Calculated properties

(1 0 0)-oriented AlSc5N6 surface (space group C2/m), 13.4 Å thick / PBE / surface formation energy 1.04 J/m^2
(1 0 0)-oriented ZnNaSb surface (space group P4/nmm), 4.4 Å thick / PET-MAD-S 1.6 (machine-learned potential) / surface formation energy 0.43 J/m^2